Calculated properties

CrTi₄N₅ in C2/m
functional: DFT (r2SCAN)
G: 193 GPa
Young's modulus: 474 GPa

Ba₃Pb₂O₃ in Cmcm, (100) slab
functional: DFT (r2SCAN)
r2SCAN E_ads(H₂, molecular): -0.09 eV

Sr₃Sc₄Zn₁₀ in P-6m2
functional: r2SCAN+rVV10
G: 25 GPa
Young's modulus: 62 GPa

LiCaMgAl₂SbTe₄ in P1
functional: r2SCAN+rVV10
calculated density: 3.83 g/cc
decomposition energy ΔEd (compound minus competing phases): 134 meV atom⁻¹
E_coh: 3.43 eV per atom

HgSn₁₃Se₂₆ in R-3
functional: r2SCAN+rVV10
elongation of the equilibrium crystal shape: 1
flatness of the equilibrium crystal habit: 2.5
relative area of the most exposed facet family in the Wulff construction: 50 %
weighted surface energy of the Wulff shape: 0.30 J m-2
formation energy at a particle size of 5 nm: -0.328 eV per atom
sphericity of the equilibrium crystal shape: 0.81

NaBaBiWO₆ in P2₁/m
functional: DFT (r2SCAN)
net magnetic moment μ: 0.0 μB per atom

YMo₅ReSe₈ in P1
functional: DFT (r2SCAN)
formation enthalpy: -0.8 eV per atom

La₂Rh₂Al in C2/c
functional: DFT (r2SCAN)
formation enthalpy: -0.8 eV per atom

ZnSiTeO₆ in P4₂nm
functional: hybrid DFT (HSE06)
calculated minimum direct band gap: 3.20 eV

Li₃Hf₆N₈ in P-3m1
functional: DFT (r2SCAN)
atomic volume: 11 A^3/atom

Li₂Sr₃B₂₆ in Cmmm, compare: mixture
functional: RPBE
V_RPBE: 10.02 A^3/atom
formation energy computed using the RPBE functional: -0.327 eV per atom

TaMnSb in P4/nmm
functional: DFT (r2SCAN)
atomic volume: 20 A^3/atom

Sc₆ReN₈ in Fm-3m
functional: DFT (r2SCAN)
formation enthalpy: -1.7 eV per atom

Gd₂ThSiO₄N₂ in Cmc2₁
functional: hybrid DFT (HSE06)
calculated minimum direct band gap: 4.28 eV
calculated band gap with SOC: 4.23 eV
calculated density: 7.92 g/cc
decomposition energy ΔEd (compound minus competing phases): 90 meV atom⁻¹

Nb₇In₂C₆ in R-3m
functional: DFT (r2SCAN)
calculated density: 7.88 g/cc
decomposition energy ΔEd (compound minus competing phases): 15 meV atom⁻¹
E_coh: 6.95 eV per atom
total DOS at the Fermi energy: 0.29 per eV per atom

Sc₃Zr₆Hg₄B₁₆ in P-3m1
functional: r2SCAN, for its lowest face
specific surface energy: 0.33 J m-2
WF: 4.44 eV